RPBE//rev-vdW-DF2 gives the splitting of adsorbed N2 into 2 adsorbed nitrogen atoms on the molybdenum (110) surface carrying 7.1 NH species per square nanometer (in-plane cell area 1.12 nm²) (remark: the layer has a lower arrangement that the search missed; the layer rearranges into a higher form than its reference, and a lower one may exist; the search may have missed a lower arrangement of the layer) a barrier height from the adsorbed reactant to the transition state of 0.71 eV, a reverse activation energy relative to the separately adsorbed products of 2.64 eV and a ΔE_TS relative to the clean surface (gas-phase reference for both) of 0.72 eV.

RPBE//rev-vdW-DF2 gives the reaction Mo((CH3)3CN)2(N(CH3)2)2* → Mo(CH3C(CH2)(CH3)N)((CH3)3CN)(N(CH3)2)2* + H* on Si-terminated hexagonal MoSi2(10-11) (remark: this method puts whole depositions too far uphill) a ΔE of reaction with adsorbates at infinite separation of 0.09 eV.